Calculated properties

We ran r²SCAN+rVV10 on bis(ethylcyclopentadienyl)ruthenium adsorbed on a full inhibitor layer of acetone (bound by acetone → C3H5O* + ½ H2; 3.4 per nm²), less one molecule per cell, on TiN (100), bare (1.78 nm² cell) (remark: not checked against measurements) and found that its molecular adsorption energy (negative if bound) is -1.18 eV.

When the reaction HfCp(NMe2)3 → C11H22HfN3* + H* (by C-H scission; HfCp(NMe2)3 = (cyclopentadienyl)tris(dimethylamido)hafnium) at a full inhibitor layer of thiophene (bound by thiophene → C4H3S* + ½ H2; 4.7 per nm²), less one molecule per cell, on clean (111) facet of Cu (1.48 nm² cell, gas at 10 Pa) is calculated with transition-state theory on r²SCAN+rVV10 (remark: not checked against measurements; with estimated vibrations), the Arrhenius activation energy of the reaction from the adsorbed state (250 °C) is 0.87 eV, the log10 of the prefactor of the reaction from the adsorbed state in s⁻¹ (250 °C) is 12.7, the log10 of the rate constant of the reaction from the adsorbed state in s⁻¹ (250 °C) is 4.3 and the log10 of the reaction probability per collision (250 °C) is -7.7.

When tetrakis(tert-butoxo)hafnium adsorbed on chlorinated monoclinic HfO2(-111), with 2.3 terminal Cl and 6.9 bridging Cl per nm² (1.31 nm² cell, gas at 10 Pa) is calculated with transition-state theory on r²SCAN+rVV10 (remark: not checked against measurements; includes the strain of a crowded layer), the log10 of the equilibrium fractional coverage by the intact molecule, ignoring reactions (250 °C) is -6.8.

We ran r²SCAN+rVV10 on bis(cyclopentadienyl)dimethylhafnium adsorbed on a full inhibitor layer of acetylacetone (enol) (bound by Hacac → C5H7O2* + ½ H2; 2.5 per nm²) on clean (0001) facet of Ru (1.57 nm² cell) and found that its shortest distance from the molecule's H to an inhibitor's O is 2.34 Å, its height of the precursor's Hf above the undisturbed layer's top heavy atom is 0.4 Å and its net Bader charge of the adsorbed molecule is 0.00 e.

When bis(acetylacetonato)dioxomolybdenum adsorbed on a full inhibitor layer of acetic acid (bound by AcOH + OH* → C2H3O2* + H2O; 5.4 per nm²) on amorphous Al2O3 with 7.2 OH per nm² (1.11 nm² cell) is calculated with optB88-vdW//r²SCAN+rVV10 (remark: not checked against measurements; crowded by its periodic images; one patch of a glass that a learned potential made; the reference layer relaxed to a lower form; the slab has a lower form), the molecular adsorption energy (negative if bound) is -1.19 eV.

We ran transition-state theory on rev-vdW-DF2//r²SCAN+rVV10 on the reaction O-H* + SiH2I2 → O-SiH2I* + HI at a full inhibitor layer of (dimethylamino)trimethylsilane (bound by SiMe3(NMe2) + H* → SiC3H9* + C2H7N; 2.8 per nm²) on non-crystalline SiO₂ with 4.1 surface OH groups per square nanometer (1.45 nm² cell, gas at 10 Pa) (remark: not checked against measurements; one patch of a glass that a learned potential made; the slab has a lower form; with estimated vibrations) and found that its Arrhenius activation energy of the reaction from the adsorbed state (400 °C) is 1.61 eV, its log10 of the rate constant of the reaction from the adsorbed state in s⁻¹ (400 °C) is 0.0, its log10 of the reverse rate constant in s⁻¹ (400 °C) is -0.1 and its log10 of the reaction probability per collision (400 °C) is -15.1.

We ran transition-state theory on r²SCAN+rVV10 on MoO2Cl2 adsorbed on a full inhibitor layer of acetic acid (bound by AcOH → C2H3O2* + ½ H2; 5.2 per nm²) on uncovered cubic TaN(100) in a distorted form (1.54 nm² cell) (remark: not checked against measurements; the adsorbed precursor is ionized, so this holds only at about one per cell; the ideal slab's distortion is peculiar to this cell; with estimated vibrations) and found that its Arrhenius activation energy of molecular desorption (400 °C) is 0.95 eV, its log10 of the prefactor of molecular desorption in s⁻¹ (400 °C) is 16.4, its log10 of the rate constant of molecular desorption in s⁻¹ (250 °C) is 7.3, its log10 of the rate constant of molecular desorption in s⁻¹ (400 °C) is 9.3 and its log10 of the rate constant of molecular desorption in s⁻¹ (550 °C) is 10.6.

When the reaction O-[C3H9Si]* + Hf(NMe2)4 → O-Hf(NMe2)3* + [C3H9Si]NMe2 (Hf(NMe2)4 = tetrakis(dimethylamido)hafnium) at a full inhibitor layer of (dimethylamino)trimethylsilane (bound by SiMe3(NMe2) + H* → SiC3H9* + C2H7N; 3.3 per nm²) on Si0.5Ge0.5(100), with OH on each dimer's Si and H on its Ge, on alternate sides of the row (1.22 nm² cell, gas at 10 Pa) is calculated with transition-state theory on optB88-vdW//r²SCAN+rVV10 (remark: not checked against measurements; from a constrained structure, not a true saddle; one random arrangement of the alloy; the final products' energy is unknown; with estimated vibrations), the log10 of the net rate per site in s⁻¹, ignoring competing reactions (150 °C) is -37.7, the log10 of the net rate per site in s⁻¹, ignoring competing reactions (250 °C) is -31.7 and the log10 of the net rate per site in s⁻¹, ignoring competing reactions (350 °C) is -27.6.

We ran transition-state theory on rev-vdW-DF2//r²SCAN+rVV10 on the reaction MoO2(acac)2 → C10H13MoO6* + H* (by C-H scission; MoO2(acac)2 = bis(acetylacetonato)dioxomolybdenum) at a full inhibitor layer of acetylacetone (enol) (bound by Hacac → C5H7O2* + ½ H2; 2.7 per nm²) on clean (110) facet of W (1.48 nm² cell, gas at 10 Pa) (remark: not checked against measurements; assumes that the H is carried off; with estimated vibrations) and found that its log10 of the net rate per site in s⁻¹, ignoring competing reactions (150 °C) is -12.7, its log10 of the net rate per site in s⁻¹, ignoring competing reactions (250 °C) is -11.4 and its log10 of the net rate per site in s⁻¹, ignoring competing reactions (350 °C) is -10.5.

When the reaction C5H7O2* + H2O → Hacac + OH* at a full inhibitor layer of acetylacetone (enol) (bound by Hacac → C5H7O2* + H*; 2.6 per nm²) on bare TiSi₂(001) in the C54 phase (1.57 nm² cell) is calculated with RPBE//r²SCAN+rVV10 (remark: r2SCAN+rVV10 missed its lab check on layers' densities and losses; the slab has a lower form), the transition-state energy (relative to the separated reactants) is 0.28 eV and the reaction energy (from the separated reactants to the separated products) is 0.34 eV.

When the reaction MoO2(acac)* + H2 → MoHO(OH)(acac)* on amorphous MoO3 with 4.1 OH per nm² (a model of molybdenum's native oxide), carrying the product of O-H* + MoO2(acac)2 → O-MoO2(acac)* + Hacac (1.46 nm² cell, gas at 10 Pa) is calculated with transition-state theory on optB88-vdW//r²SCAN+rVV10 (remark: not checked against measurements; a structure isn't fully relaxed; one patch of a glass that a learned potential made; the precursor's own reaction is doubtful; the product can fall back, so it assumes a further step that takes 1 s; with estimated vibrations), the log10 of the net rate per site in s⁻¹, ignoring competing reactions (150 °C) is -19.3, the log10 of the net rate per site in s⁻¹, ignoring competing reactions (250 °C) is -17.5, the log10 of the net rate per site in s⁻¹, ignoring competing reactions (350 °C) is -16.4 and the log10 of the net rate per site in s⁻¹, ignoring competing reactions (450 °C) is -15.5.

We ran transition-state theory on ωB97M-V//r²SCAN+rVV10 on the reaction O-H* + MoO2Cl2 → O-MoO2Cl* + HCl on rutile SnO₂(110) bearing 4.7 on-top (terminal) OH and 4.7 bridging OH per square nanometre (1.29 nm² cell, gas at 10 Pa) (remark: r2SCAN+rVV10 missed its lab check on sticking probabilities; sensitive to the slab's thickness) and found that its log10 of the net rate per site in s⁻¹, ignoring competing reactions (150 °C) is 3.7, its log10 of the net rate per site in s⁻¹, ignoring competing reactions (250 °C) is 2.9, its log10 of the net rate per site in s⁻¹, ignoring competing reactions (350 °C) is 2.4 and its log10 of the net rate per site in s⁻¹, ignoring competing reactions (450 °C) is 2.1.